Computed values

tetragonal FeAlGe (iron aluminum germanide) [P4/nmm], (0 0 1) facet, 21.9 Å thick by hybrid DFT (HSE06) (remark: doubtful: it includes the strain energy of another functional's geometry) -> surface energy 1.47 J/m²
Cs2PbBrI3 [Immm], (100) surface, 8.8 Å film by DFT-PBEsol -> surface energy 0.13 J/m²
La2Y4Sn3O2 [I4/mmm], (101) surface, 4.6 Å film by DFT (r2SCAN) -> surface energy 0.97 J/m²
BiCoO3 [Pnma], (100) surface, 10.9 Å film by DFT (r2SCAN) -> surface energy 1.05 J/m²
cubic intermetallic Ti2WAl [Fm-3m], (1 1 0) facet, 11.1 Å thick by EAM (force field) -> surface energy 1.44 J/m²
monoclinic zirconium tetrafluoride (ZrF4) [P21/c], (0 0 1) facet, 11.5 Å thick by DFT (r2SCAN) -> surface energy 0.71 J/m²
tetragonal DyCu2Si2 (dysprosium copper silicide) [I4/mmm], (1 0 0) facet, 7.8 Å thick by SevenNet-l3i5 (machine-learned potential) -> surface energy 1.50 J/m²
rhombohedral Sc2GeSe [R-3m], (10-10) facet, 6.6 Å thick by DFT-PBEsol -> surface energy 1.60 J/m²
Rb2TeO2F4 [I4/m], (101) surface, 20.4 Å film by SevenNet-l3i5 (machine-learned potential) -> surface energy 0.11 J/m²
YGa6 [P4/nbm], (101) surface, 9.2 Å film by DFT-PBEsol -> surface energy 1.06 J/m²
rhombohedral Nb2AuC (niobium gold carbide) [R3m], (11-20) facet, 9.4 Å thick by DFT (r2SCAN) -> surface energy 2.28 J/m²
Rb3CrH6 [Fm-3m], (110) surface, 12.3 Å film by DFT-PBEsol -> surface energy 0.33 J/m²
orthorhombic CsYbI3 (cesium ytterbium iodide) [Pnma], (0 0 1) facet, 8.3 Å thick by BEEF-vdW (remark: doubtful: it includes the strain energy of another functional's geometry) -> surface energy 0.21 J/m²
tetragonal Mn3B2 (manganese boride) [P4/mbm], (1 0 1) facet, 3.8 Å thick by HISS (remark: doubtful: it includes the strain energy of another functional's geometry) -> surface energy 2.12 J/m²
hexagonal IrRhZn4Si2 (iridium rhodium zinc silicide) [P-6m2], (11-20) facet, 8.1 Å thick by hybrid DFT (HSE06) (remark: doubtful: it includes the strain energy of another functional's geometry) -> surface energy 1.49 J/m²
rhombohedral calcium hafnate (CaHfO3) [R-3], (10-11) facet, 9.1 Å thick by r2SCAN+D3(BJ) -> surface energy 1.62 J/m²